DFT results

non-crystalline Zn₂SiO₄, reaction Si-O + H2O → Si-OH + H-O of one molecule with one Si-O bond, at one 1.62 Å bond picked as typical, with the attacked Si bonded to 4 O, and the leaving O to 1 Si and 2 Zn at angles of 120° and 141° to the bond
functional: PBE0-D3(BJ) on r2SCAN+rVV10 geometries
remark: a learned potential made the glass
theoretical HOMO–LUMO gap at Γ of the initial molecule-free cell: 4.85 eV
theoretical zone-center band gap of the supercell with the intact molecule next to the reaction site: 4.94 eV

Nb_S in free-standing monolayer 2H-WS₂
functional: HSE06
remark: not checked against measurements
ΔEf(D⁰) with bcc Nb and α-S reservoirs: 4.42 eV

one W adatom at the triangular-microfaceted B step of the Rh(111) surface
functional: transition-state theory on RPBE with PBEsol's prefactor
remark: the same calculation in r2SCAN+rVV10 missed its lab check on barriers; the adatom is metastable, as it's lower once it enters or rearranges the surface
rate constant k(25 °C) per path for terrace hops: 290000 s⁻¹
rate constant k(100 °C) per path for terrace hops: 7.3e+06 s⁻¹
rate constant k(250 °C) per path for terrace hops: 2.9e+08 s⁻¹
rate constant k(400 °C) per path for terrace hops: 2.2e+09 s⁻¹

heavily germanium-doped 3C-SiC (F-43m) with 0.926% carbon-site substitution (4.5×10²⁰ cm⁻³), periodic array of neutral dopants, at the undoped r2SCAN lattice, no spin-orbit coupling
functional: r2SCAN
remark: not checked against measurements
energy shift of the bottom of the conduction band on doping, with the cores of the host atoms lined up: -0.008 eV
unfolded spectral weight of the conduction band minimum: 99 %
fraction of the conduction band edge state on germanium: 0.9 %

interstitial Cl in a non-crystalline In-Ga-Zn mixed oxide (In:Ga:Zn = 1:3:2 by moles of metal), at a site where it rests at charge -1 as a chloride ion, with Cl bonded to Ga at 2.40 Å, Zn at 2.68 Å, Fermi level at the conduction band minimum, against ½Cl2
functional: DD-PBE0
remark: a learned potential made the glass; not checked against measurements; one site in one model
formation energy in charge state -1: -1.48 eV

amorphous Al2O3 with 7.2 OH per nm², reaction O-H* + MoCl5 → O-MoCl4* + HCl at a full inhibitor layer of phenol (bound by phenol + OH* → C6H5O* + H2O; 3.6 per nm²), less one molecule per cell,, 1.11 nm² cell
functional: rev-vdW-DF2//r2SCAN+rVV10
remark: not checked against measurements; one patch of a glass that a learned potential made; the slab has a lower form
transition-state level, with the zero of energy at the separated reactants: -0.18 eV
transition-state energy relative to the adsorbed state: 0.92 eV
change in transition-state energy due to the inhibitor (inhibited − uninhibited, most favorable site on each): 0.83 eV
reaction energy to the adsorbed products, relative to the separated reactants: -0.69 eV
reaction energy between isolated reactants and isolated products: -0.58 eV

gaseous Rh(OH)⁻, doublet, anion of: hydroxorhodium
functional: r2SCAN-D4//ωB97X-D3(BJ)
remark: a ground state's spin is unsure
ΔE_elec (quartet − doublet): 0.04 eV

gas-phase reaction Ir(EtCp)(cod) → Ir(EtCp) + cod, cod: 1,5-cyclooctadiene
functional: rev-vdW-DF2//PBE0-D3(BJ)
remark: not checked against measurements
298 K enthalpy of reaction: 492.0 kJ mol⁻¹

α-ThSi2-type LaSi₂
functional: r2SCAN + spin-orbit coupling
remark: not checked against measurements
total Fermi surface area, summed over both spins: 21.2 Å⁻²
⟨vF⟩: 7.28 ×10⁵ m/s
electronic density of states at the Fermi energy, N(EF): 0.457 states/(eV atom)

diamond cubic Si in Fd-3m, N on Si's site next to Pt on Si's site, charge 0, spin 1/2, about C1 symmetry, nucleus: Pt with 3 Si at 2.33 to 2.37 Å and 1 N at 2.48 Å, part of the defect and with the most spin
functional: DD-PBE0 on HSE06 geometries
remark: this charge is never the stable one
Voronoi spin population of the atom: 0.235 electrons

substitutional N at the O site in a-InGaZnO with In:Ga:Zn = 2:3:1, charge -1, as a nitride ion, with N bonded to Ga at 1.86 Å, In at 2.09 Å, Ga at 2.18 Å, In at 2.20 Å
functional: r2SCAN
remark: a learned potential made the glass
highest local vibrational mode frequency of the defect (harmonic, frozen host): 692 cm-1
QTAIM charge of that N atom: -1.54 e

CH₃CH* → CH₃* + CH* on Mo(321)
functional: rev-vdW-DF2
stretched C–C distance of the dissociating bond in the transition state: 1.98 angstrom
ν_imag of the transition state (magnitude, slab frozen): 518 cm-1
net Bader charge on the adsorbate in the activated complex: -0.94 e
ZPE correction to the forward barrier: -0.07 eV

gaseous Ta(NtBu)Cl3, name: (tert-butylimido)trichlorotantalum
functional: PBE0-D3(BJ)//ωB97X-D3(BJ)
remark: not checked against measurements
first vertical ionization energy: 9.39 eV
adiabatic ionization potential: 8.91 eV
EA (vertical): 0.75 eV
adiabatic EA: 1.11 eV
VDE of the anion: 1.73 eV

an interstitial O2 molecule in amorphous In-Ga-Zn oxide (In:Ga:Zn = 10:1:1), at a site beside a void where it rests at charge 0 as a triplet O2 molecule, with O bonded to In at 2.64 Å, and O bonded to no metal, Fermi level at the conduction band minimum, against O2 gas
functional: DD-PBE0
remark: a learned potential made the glass; not checked against measurements, and a related check on crystals missed; without dispersion; one site in one model; includes a lasting rearrangement of the glass
formation energy in charge state -2: -0.24 eV

aqueous cleavage of the Si-Si bond of SiH(OH)-SiH2 in the ring SiH(OH)(SiH2)4 (a cluster model of amorphous silicon) by water, 3 further explicit waters, in pure water, direct path with no adduct
functional: LC-ωPBE-D3(BJ)/SMD//B3LYP-D4
remark: this method missed its lab check
Gibbs free energy barrier at 25 °C (largest rise from the reactants or any preceding minimum): 100.3 kJ mol⁻¹
base-10 logarithm of the per-bond Eyring rate (s⁻¹) in neat water at 25 °C: -4.8

substitutional F at the O site in a-InGaZnO with In:Ga:Zn = 1:1:2, charge -1, as a fluoride ion, with two electrons trapped near it, with F bonded to Ga at 1.93 Å, Ga at 2.01 Å
functional: r2SCAN
remark: a learned potential made the glass; in a larger cell the conduction band may take its electrons
highest local vibrational mode frequency of the defect (harmonic, frozen host): 386 cm-1
QTAIM charge of that F atom: -0.79 e